First-principles data

| Formula | Symmetry | Theory | E_f [eV atom⁻¹] |
|---|---|---|---|
| Ra2PdO3 | Immm | DFT-r2SCAN | -2.04 |
| CaN2F2 | C2/m | r2SCAN+rVV10 | -2.47 |
| Ba4CdIn | P4/mmm | DFT-r2SCAN | -0.34 |
| NaCuMnCl6 | P312 | r2SCAN+U | -1.23 |
| MgNi2Pd8 | P-1 | DFT-r2SCAN | -0.15 |
| Sr2Pt2Zn | C2/c | DFT-r2SCAN | -0.84 |
| Na2NdPmTe4 | P2/m | r2SCAN+rVV10 | -1.58 |
| Pt2HfGa | Fm-3m | DFT-r2SCAN | -0.90 |